Computed values

With r2SCAN+rVV10 on rev-vdW-DF2 geometries, we obtain for an ordered monolayer of the sulfonic acid C4H10O3S (R-SO3H → RSO3* + ½ H2, R = butyl) on bare Ir(111) (3.93 molecules per nm², 1 per cell) (remark: not checked against measurements) a work function of the uncoated surface of 5.64 eV.